{"formula": "solution equilibrium [Fe(H2O)6]^3+ + C6H4NO2^- <=> [Fe(C6H4NO2)(H2O)4]^2+ + 2 H2O with water as the solvent", "case": "ligand, in any protonation state: picolinate", "xc": "r2SCAN-D4/SMD//B3LYP-D4 with no outer waters", "remark": "the same calculation in ωB97M-V/SMD missed its lab check; the method's mean absolute error on like measurements is 8.8 log units", "log₁₀ K_bind (25 °C)": 21.3}
{"formula": "aqueous complex formation ([Pb(H2O)6]^2+ + C6H5N3 = [Pb(C6H5N3)(H2O)4]^2+ + 2 H2O)", "case": "ligand, in any protonation state: benzotriazole", "xc": "ωB97M-V/SMD//B3LYP-D4 with no outer waters", "remark": "this method missed its lab check; the method's mean absolute error on like measurements is 8.1 log units", "log₁₀ K_bind (25 °C)": -1.6, "Δ_rG⦵(25 °C) [kJ/mol]": 9.2}
{"formula": "complex formation in aqueous solution according to [Ag(H2O)5]⁺ + C2H3N3 ⇄ [Ag(C2H3N3)(H2O)2]⁺ + 3 H2O", "case": "ligand, in any protonation state: 1,2,4-triazole", "xc": "r2SCAN-D4/SMD//B3LYP-D4 with no outer waters", "remark": "the same calculation in ωB97M-V/SMD missed its lab check; the method's mean absolute error on like measurements is 8.8 log units; a structure keeps a stray imaginary mode", "log₁₀ K_bind (25 °C)": 4.6}
{"formula": "aqueous equilibrium [FeCl4]⁻ + Cl⁻ + H2O ⇌ [FeCl5(H2O)]²⁻", "xc": "PBE0-D3(BJ)/SMD//B3LYP-D4 with no outer waters", "remark": "the same calculation in ωB97M-V/SMD missed its lab check; the method's mean absolute error on like measurements is 8.8 log units", "log₁₀ K_bind (25 °C)": -7.1}
{"formula": "reaction [VF5(H2O)]²⁻ + F⁻ ⇌ [VF6]³⁻ + H2O in aqueous solution", "xc": "ωB97M-V/SMD//B3LYP-D4 with 12 explicit outer waters", "remark": "this method missed its lab check; the method's mean absolute error on like measurements is 1.8 log units", "log₁₀ K_bind (25 °C)": -3.7, "Δ_rG⦵(25 °C) [kJ/mol]": 21.1}
{"formula": "anation of aqueous [YCl(H2O)7]²⁺ by Cl⁻ yielding [YCl2(H2O)6]⁺ + H2O", "xc": "ωB97M-V/SMD//B3LYP-D4 with no outer waters", "remark": "this method missed its lab check; the method's mean absolute error on like measurements is 8.1 log units", "log₁₀ K_bind (25 °C)": 5.1, "Δ_rG⦵(25 °C) [kJ/mol]": -28.9}
{"formula": "aqueous equilibrium [AuCl2]⁻ + Cl⁻ ⇌ [AuCl3]²⁻", "xc": "ωB97M-V/SMD//B3LYP-D4 with no outer waters", "remark": "this method missed its lab check; the method's mean absolute error on like measurements is 8.1 log units", "log₁₀ K_bind (25 °C)": -9.2, "Δ_rG⦵(25 °C) [kJ/mol]": 52.7}
{"formula": "reaction [Ag(H2O)5]⁺ + S2O3²⁻ ⇌ [Ag(S2O3)(H2O)]⁻ + 4 H2O in aqueous solution", "case": "ligand, in any protonation state: thiosulfate", "xc": "PBE0-D3(BJ)/SMD//B3LYP-D4 with no outer waters", "remark": "the same calculation in ωB97M-V/SMD missed its lab check; the method's mean absolute error on like measurements is 8.8 log units; a structure keeps a stray imaginary mode", "log₁₀ K_bind (25 °C)": 19.2}
{"formula": "the aqueous equilibrium [Ga(H2O)6]³⁺ + C3H2O4²⁻ ⇌ [Ga(C3H2O4)(H2O)4]⁺ + 2 H2O", "case": "ligand, in any protonation state: malonate", "xc": "LC-ωPBE-D3(BJ)/SMD//B3LYP-D4 with no outer waters", "remark": "the same calculation in ωB97M-V/SMD missed its lab check; the method's mean absolute error on like measurements is 8.8 log units", "log₁₀ K_bind (25 °C)": 25.3}
{"formula": "aqueous equilibrium [La(H2O)9]³⁺ + C6H5O7³⁻ ⇌ [La(C6H5O7)(H2O)6] + 3 H2O", "case": "ligand, in any protonation state: citrate", "xc": "r2SCAN-D4/SMD//B3LYP-D4 with no outer waters", "remark": "the same calculation in ωB97M-V/SMD missed its lab check; the method's mean absolute error on like measurements is 8.8 log units", "log₁₀ K_bind (25 °C)": 16.7}
{"formula": "reaction of [Co(NH3)3(H2O)3]³⁺ with NH3 in water to yield [Co(NH3)4(H2O)2]³⁺ and H2O", "xc": "ωB97M-V/SMD//B3LYP-D4 with 12 explicit outer waters plus a DLPNO-CCSD(T) correction found without them", "remark": "the same calculation in ωB97M-V/SMD missed its lab check; the method's mean absolute error on like measurements is 2.3 log units; a species may have a lower form", "log₁₀ K_bind (25 °C)": 7.2}
{"formula": "reaction of [In(H2O)6]³⁺ with C2H3N3 in water to yield [In(C2H3N3)(H2O)5]³⁺ and H2O", "case": "ligand, in any protonation state: 1,2,4-triazole", "xc": "ωB97M-V/SMD//B3LYP-D4 with 12 explicit outer waters plus a DLPNO-CCSD(T) correction found without them", "remark": "the same calculation in ωB97M-V/SMD missed its lab check; the method's mean absolute error on like measurements is 2.3 log units; a structure keeps a stray imaginary mode", "log₁₀ K_bind (25 °C)": 2.3}
{"formula": "aqueous equilibrium [Cr(H2O)6]³⁺ + C2H4O7P2⁴⁻ ⇌ [Cr(C2H4O7P2)(H2O)4]⁻ + 2 H2O", "case": "ligand, in any protonation state: 1-hydroxyethane-1,1-diphosphonate", "xc": "ωB97M-V/SMD//B3LYP-D4 with no outer waters", "remark": "this method missed its lab check; the method's mean absolute error on like measurements is 8.1 log units", "log₁₀ K_bind (25 °C)": 51.0, "Δ_rG⦵(25 °C) [kJ/mol]": -290.9}
{"formula": "binding of C6H5O7³⁻ to [Sr(H2O)9]²⁺ in water to give [Sr(C6H5O7)(H2O)5]⁻ and 4 H2O", "case": "ligand, in any protonation state: citrate", "xc": "PBE0-D3(BJ)/SMD//B3LYP-D4 with no outer waters", "remark": "the same calculation in ωB97M-V/SMD missed its lab check; the method's mean absolute error on like measurements is 8.8 log units", "log₁₀ K_bind (25 °C)": 13.4}
{"formula": "solution equilibrium [Ga(H2O)6]^3+ + C2H4NO2^- <=> [Ga(C2H4NO2)(H2O)4]^2+ + 2 H2O with water as the solvent", "case": "ligand, in any protonation state: acetohydroxamate", "xc": "ωB97M-V/SMD//B3LYP-D4 with no outer waters", "remark": "this method missed its lab check; the method's mean absolute error on like measurements is 8.1 log units", "log₁₀ K_bind (25 °C)": 27.0, "Δ_rG⦵(25 °C) [kJ/mol]": -154.3}
{"formula": "[Al(H2O)6]^3+ + C2H3O2^- <=> [Al(C2H3O2)(H2O)5]^2+ + H2O (aqueous)", "case": "ligand, in any protonation state: acetate", "xc": "ωB97M-V/SMD//B3LYP-D4 with 12 explicit outer waters", "remark": "this method missed its lab check; the method's mean absolute error on like measurements is 1.8 log units", "log₁₀ K_bind (25 °C)": 3.9, "Δ_rG⦵(25 °C) [kJ/mol]": -22.1}
{"formula": "binding of C6H4N3⁻ to [Au(H2O)2]⁺ in water to form [Au(C6H4N3)(H2O)] and H2O", "case": "ligand, in any protonation state: benzotriazole", "xc": "ωB97M-V/SMD//B3LYP-D4 with 12 explicit outer waters plus a DLPNO-CCSD(T) correction found without them", "remark": "the same calculation in ωB97M-V/SMD missed its lab check; the method's mean absolute error on like measurements is 2.3 log units", "log₁₀ K_bind (25 °C)": 15.5}
{"formula": "[Ce(H2O)8]^3+ + NO3^- <=> [Ce(NO3)(H2O)7]^2+ + H2O (aqueous)", "case": "ligand, in any protonation state: nitrate", "xc": "ωB97M-V/SMD//B3LYP-D4 with 12 explicit outer waters", "remark": "this method missed its lab check; the method's mean absolute error on like measurements is 1.8 log units", "log₁₀ K_bind (25 °C)": -1.1, "Δ_rG⦵(25 °C) [kJ/mol]": 6.5}
{"formula": "the aqueous equilibrium [Ga(H2O)6]³⁺ + C4H5NO4²⁻ ⇌ [Ga(C4H5NO4)(H2O)3]⁺ + 3 H2O", "case": "ligand, in any protonation state: L-aspartate", "xc": "r2SCAN-D4/SMD//B3LYP-D4 with 12 explicit outer waters", "remark": "the same calculation in ωB97M-V/SMD missed its lab check; the method's mean absolute error on like measurements is 1.9 log units", "log₁₀ K_bind (25 °C)": 15.0}
{"formula": "addition of one C2H4NO2⁻ ligand to [Cu(C2H4NO2)(H2O)4]⁺ in water to form neutral [Cu(C2H4NO2)2(H2O)] with loss of 3 H2O", "case": "ligand, in any protonation state: glycinate", "xc": "ωB97M-V/SMD//B3LYP-D4 with no outer waters", "remark": "this method missed its lab check; the method's mean absolute error on like measurements is 8.1 log units", "log₁₀ K_bind (25 °C)": 16.0, "Δ_rG⦵(25 °C) [kJ/mol]": -91.5}
{"formula": "solution equilibrium [Al(H2O)6]^3+ + C3H6NO3^- <=> [Al(C3H6NO3)(H2O)4]^2+ + 2 H2O with water as the solvent", "case": "ligand, in any protonation state: L-serinate", "xc": "DLPNO-CCSD(T)/CBS//B3LYP-D4 plus ωB97M-V/SMD solvation with no outer waters", "remark": "the same calculation in ωB97M-V/SMD missed its lab check; the method's mean absolute error on like measurements is 9.5 log units", "log₁₀ K_bind (25 °C)": 20.2}
{"formula": "[SnF(H2O)5]3+ + F- = [SnF2(H2O)4]2+ + H2O (aqueous)", "xc": "PBE0-D3(BJ)/SMD//B3LYP-D4 with no outer waters", "remark": "the same calculation in ωB97M-V/SMD missed its lab check; the method's mean absolute error on like measurements is 8.8 log units", "log₁₀ K_bind (25 °C)": 29.2}
{"formula": "the aqueous equilibrium [Sn(H2O)6]⁴⁺ + F⁻ ⇌ [SnF(H2O)5]³⁺ + H2O", "xc": "r2SCAN-D4/SMD//B3LYP-D4 with no outer waters", "remark": "the same calculation in ωB97M-V/SMD missed its lab check; the method's mean absolute error on like measurements is 8.8 log units", "log₁₀ K_bind (25 °C)": 33.9}
{"formula": "aqueous equilibrium [Fe(H2O)6]³⁺ + P2O7⁴⁻ ⇌ [Fe(HP2O7)(OH)(H2O)3]⁻ + 2 H2O", "case": "ligand, in any protonation state: pyrophosphate", "xc": "r2SCAN-D4/SMD//B3LYP-D4 with no outer waters", "remark": "the same calculation in ωB97M-V/SMD missed its lab check; the method's mean absolute error on like measurements is 8.8 log units", "log₁₀ K_bind (25 °C)": 53.5}